Simulation summary

compound; space group; case; functional; result
Au3AgSn3; Cm; ε_biax = -0.5% in the (100) plane; TM; volume 21.3 Å³/atom
Cu2In3Au2; C2/m; -; optB88-vdW; calculated band gap 0.00 eV